{"compound": "Nb₄ZnC₂As", "space_group": "#187", "method": "PBEsol", "D(E) averaged from about 0.2 eV below to about 0.2 eV above EF [states/eV per atom]": 0.354}
{"compound": "Pt₃S₃TeSe₂", "space_group": "#8", "method": "WC", "D(E) averaged from about 0.2 eV below to about 0.2 eV above EF [states/eV per atom]": 0.178}
{"compound": "Ta₂Mo₂CN₃", "space_group": "#156", "system": "+1% uniaxial strain along [0001]", "method": "vdW-DF-cx", "D(E) averaged from about 0.2 eV below to about 0.2 eV above EF [states/eV per atom]": 0.330}
{"compound": "CrRu₂Rh₆", "space_group": "#12", "method": "r2SCAN", "D(E) averaged from about 0.2 eV below to about 0.2 eV above EF [states/eV per atom]": 1.060}